First-principles data

gallium-doped tetragonal Hf0.75Zr0.25O2 (space group P42/nmc) with Ga on 12.5% of its cation sites and compensating vacancies on 3.12% of its O sites, unstressed, disorder represented by a single Hf21Zr7Ga4O62 quasirandom cell | PBEsol (remark: not checked against measurements; the tetragonal cell is distorted, and is tetragonal only on average) | shortest pseudocubic lattice parameter: 5.032 Å | length of the middle pseudocubic axis: 5.075 Å | maximum pseudocubic lattice parameter: 5.116 Å
Y/Mo co-substituted HfO2 (monoclinic, P21/c) with cation fractions of 12.5% and 6.25%, respectively, unstressed, disorder represented by a single Hf26Y4Mo2O64 quasirandom cell | r2SCAN+rVV10 (remark: not checked against measurements) | shortest pseudocubic lattice parameter: 5.118 Å | length of the middle pseudocubic axis: 5.213 Å | maximum pseudocubic lattice parameter: 5.269 Å